Calculated properties

r²SCAN + Landauer transport gives asymmetric coincidence-site-lattice boundary Σ23 (5 -14 3)/(-5 -13 6) in bcc Mo, misoriented by 40.5°, with interstitial O (position 36 in the MLIP stability order of 86 sites (most stable = 1), coverage of 0.66 solute atoms per nm²) (remark: this method missed its lab check on pure metals' clean boundaries) an increase in resistance-area product over the clean boundary of 0.068 fΩ m², a resistance–area product (RA) of 0.995 fΩ m², a mean electron reflectance with the (5 -14 3) grain as the incident side of 55.1 %, a mean electron reflectance with the (-5 -13 6) grain as the incident side of 54.5 % and a conductance per area from the Landauer formula of 0.5506 ×10¹⁵ S/m².